First-principles data

crystal & method & internuclear separation of the reacting Ta–Br bond in the first reactant [angstrom] & BO_Mayer(Ta–Br) of the reacting bond in reactant 1 & net charge on the Ta atom in reactant 1 by Hirshfeld partitioning [e] & length of the reacting B–H bond in the second reactant [angstrom] & second-reactant Mayer bond order for the B–H bond that undergoes reaction & q(B) (Hirshfeld, second reactant) [e] \\
\hline
bimolecular gas-phase exchange TaHBr$_4$ + BH$_3$ → TaH$_2$Br$_3$ + BH$_2$Br & ωB97X-D3(BJ) & 2.41 & 1.21 & 0.47 & 1.20 & 0.98 & 0.18 \\